[RPBE on rescaled PBEsol geometries] Ir (Fm-3m, #225), adsorbed atomic O on the (111) surface, unreconstructed, with the B step (close-packed, with a triangular microfacet), on the vicinal (332) surface with terraces 12.5 Å wide, one O per 8.1 Å of step, with O at the step, bonded to 2 Ir of the step's edge (remark: not checked against measurements): relative energy ΔE with respect to the most favorable terrace site = -0.71 eV
[HSE06-D3(BJ)//r2SCAN+rVV10] adsorbate-free InP(110), reaction ZnEt2 → ZnEt* + Et* (dissociative adsorption), 1.47 nm² cell (remark: r2SCAN+rVV10 missed its lab check on barriers): surface reaction barrier from the adsorbed reactant, E_act = 0.25 eV, apparent barrier referenced to separated reactants = -1.02 eV, activation energy of the reverse reaction = 0.62 eV, overall reaction barrier, maximum energy rise from any state to a subsequent state = 0.25 eV
[DFT (r2SCAN)] a-InGaZnO (In:Ga:Zn = 1:1:4), Zn atom (bonded to 4 O; 3.63 Å from the defect) at an O vacancy holding one H (charge +1; as H on metal; the missing O was bonded to 1 In and 3 Zn; nearest metals Zn at 1.8 Å, Zn at 1.8 Å, Zn at 2.0 Å, In at 2.4 Å and Ga at 3.6 Å) (remark: not checked against measurements; a learned potential made the glass; without the cell's charged background, about 0.2 eV higher per unit of positive charge; with the core hole its sign may differ): Zn 1s binding energy shift without final-state effects, relative to the Zn average in the defect-free film = 0.39 eV, initial-state ΔBE(Zn 1s) vs. the same atom without the defect = 0.00 eV
[r2SCAN + T-matrix and Boltzmann transport] cubic BP, La on the B site, charge +1, 1 unpaired electron, La relaxed off the site, no free-carrier scattering, 1e20 defects/cm³ (remark: this method missed its lab check on dopants that give free carriers; leaves out scattering by the defect's spin or reorientation; rough, as its electronic state depends on the k-points; rough, as an atom is too loosely held to be harmonic): mean phonon scattering rate at 1.5 THz due solely to defect-induced IFC changes = 0.51 ns⁻¹, mean phonon scattering rate at 2 THz due solely to defect-induced IFC changes = 2.4 ns⁻¹, mean phonon scattering rate at 3 THz due solely to defect-induced IFC changes = 140 ns⁻¹, mean phonon scattering rate at 4 THz due solely to defect-induced IFC changes = 200 ns⁻¹, mean phonon scattering rate at 6 THz due solely to defect-induced IFC changes = 160 ns⁻¹, mean phonon scattering rate at 8 THz due solely to defect-induced IFC changes = 170 ns⁻¹